Calculated properties

At the TASK level, a Si dangling bond (backed by three N) near the interface of SiO2 on Si3N4 (model 2) (2.3 Å into the a-Si3N4 from interface 1) (remark: one site in one model; the same calculation in HSE06 missed its lab check) shows an Et − Ev (+1/0), a-Si3N4 of 0.89 eV and an Et − Ev (0/-1), a-Si3N4 of 2.51 eV.